{"compound": "ZrTi2Fe3", "space_group": "No. 123", "system": "copper replacing iron (CuFe) (next to 6 Fe, 4 Ti and 4 Zr), 1-in-12 replacement", "method": "DFT (PBEsol)", "N(E) within ~0.4 eV of EF [states/eV per atom]": 0.613}
{"compound": "Zr3TaNb2N6", "space_group": "No. 156", "system": "antimony replacing niobium (SbNb) (site 2 of 2), 1-in-8 replacement", "method": "DFT (PBEsol)", "N(E) within ~0.4 eV of EF [states/eV per atom]": 0.334}
{"compound": "Zr2NbAu", "space_group": "No. 123", "system": "neutral gold antisite on the niobium site (AuNb), 32-atom simulation cell", "method": "DFT-LDA", "N(E) within ~0.4 eV of EF [states/eV per atom]": 1.058}
{"compound": "BaRuP", "space_group": "No. 129", "method": "BEEF-vdW", "N(E) within ~0.4 eV of EF [states/eV per atom]": 0.600}
{"compound": "Nb8AgAu23", "space_group": "No. 107", "method": "DFT (PBEsol)", "N(E) within ~0.4 eV of EF [states/eV per atom]": 0.540}
{"compound": "Sr2Cu3O5", "space_group": "No. 65", "system": "nitrogen replacing oxygen (NO) (site 2 of 3), 1-in-20 replacement", "method": "DFT-LDA", "N(E) within ~0.4 eV of EF [states/eV per atom]": 0.337}
{"compound": "Y8GaGe3Te4", "space_group": "R-3m", "system": "neutral Y vacancy (next to 3 Ge and 3 Te), 32-atom cell", "method": "HISS", "N(E) within ~0.4 eV of EF [states/eV per atom]": 0.395}
{"compound": "V8Zn", "space_group": "No. 139", "system": "neutral vanadium vacancy (Vac_V) (next to 12 V and 2 Zn), 27-atom simulation cell", "method": "SOGGA11", "N(E) within ~0.4 eV of EF [states/eV per atom]": 1.344}
{"compound": "CsCl-type USb", "system": "bismuth replacing antimony (BiSb), 1-in-16 replacement", "method": "DFT (r2SCAN)", "N(E) within ~0.4 eV of EF [states/eV per atom]": 1.088, "spin polarization near the Fermi level [%]": 77.18, "total spin moment per cell [μB]": 48.35, "largest local spin magnetic moment μ_spin [μB]": 2.730}
{"compound": "Y2RhGa6", "space_group": "P-3", "system": "neutral Y vacancy, 27-atom cell", "method": "hybrid DFT (HSE06)", "N(E) within ~0.4 eV of EF [states/eV per atom]": 0.406}
{"compound": "BaRuPF", "space_group": "P4/nmm", "method": "DFT (r2SCAN)", "remark": "doubtful", "N(E) within ~0.4 eV of EF [states/eV per atom]": 0.279}
{"compound": "Y2TeSe", "space_group": "No. 99", "system": "neutral selenium antisite on the tellurium site (SeTe), 32-atom simulation cell", "method": "DFT (r2SCAN)", "N(E) within ~0.4 eV of EF [states/eV per atom]": 0.490}
{"compound": "Ca3Cu4", "space_group": "No. 148", "system": "neutral nitrogen at an interstitial site (N_i), 28-atom simulation cell", "method": "DFT (PBEsol)", "N(E) within ~0.4 eV of EF [states/eV per atom]": 0.455}
{"compound": "Ba8AuAg3", "space_group": "No. 166", "method": "HISS", "N(E) within ~0.4 eV of EF [states/eV per atom]": 0.887}
{"compound": "BaCaMgZn", "space_group": "No. 216", "system": "neutral magnesium antisite on the calcium site (MgCa), 32-atom simulation cell", "method": "DFT (PBEsol)", "N(E) within ~0.4 eV of EF [states/eV per atom]": 0.833}
{"compound": "BaAu2SnSb", "space_group": "No. 119", "method": "DFT (r2SCAN)", "N(E) within ~0.4 eV of EF [states/eV per atom]": 0.384}